Computed values

Crystal; Symmetry; System; Method; Computed electronic band gap [eV]
ruthenium zinc germanide (Ru2ZnGe); P4/mmm, no. 123; (110) surface plane, 4.2 Å film; r2SCAN; 0.00
TiMo intermetallic; Cmmm, no. 65; -; LDA (VWN); 0.00